CdAl2GeN4 [I-42m], on the lattice of ZnAl2GeN4
functional: PBEsol
computed smallest direct gap: 2.505 eV

FrAgCu2Se2 [C2/m], biaxially strained by -2% in the (010) plane
functional: r2SCAN+D3(BJ)
computed smallest direct gap: 1.843 eV